| Crystal | Symmetry | Method | Result |
|---|---|---|---|
| trigonal BiCs3SbBr9 | P3m1 | r2SCAN+D3(BJ)-ATM | highest Γ-point phonon frequency of the simulation cell 204.0 cm-1; formation energy referenced to the P-3m1 phases of Cs3Sb2Br9 and Cs3Bi2Br9 -0.219 meV/atom |
| W2ReS6 | Cm | PBE+D3(BJ) | a 12.22 Å; unit cell dimension b 3.137 Å; unit-cell parameter c 9.408 Å; ρ 8.057 g/cm^3; mean nearest-neighbour distance 2.401 Å; lattice parameter β (conventional cell) 121.4 ° |